Computed values

- unsupported 6-cation-layer Hf0.5Zr0.5O2 (001) slab cleaved from the antipolar Pbca phase, indexed on a 10.0 × 5.2 × 5.1 Å cell, Hf and Zr in alternate planes, bare, doped with 2 N for O and 1 O vacancy per 53 Å² cell, dopants in the outermost cation layer: r²SCAN+rVV10 (remark: not checked against measurements; includes a lasting rearrangement of the host) mean number of cations bound to N 4, mean bond length of N 2.145 Å, mean Bader charge of N -1.69 e, shortest distance from N to N 5.09 Å, shortest distance from N to O vacancy 2.06 Å, mean change in the bond vectors far from the dopants 0.02 Å
- free-standing ZrO2 slab (parent phase: tetragonal P42/nmc, orientation: (101), cation layers: 6), indexed on a 3.6 × 3.6 × 5.2 Å cell, with 2 H2O taken up on each face, doped with 2 N for O and 1 O vacancy per 45 Å² cell, dopants in the middle layers: r²SCAN+rVV10 (remark: not checked against measurements) mean number of cations bound to N 4, mean bond length of N 2.150 Å, mean Bader charge of N -1.69 e, shortest distance from N to O vacancy 4.37 Å, shortest distance from N to N 3.60 Å, shortest distance from O vacancy to N 2.29 Å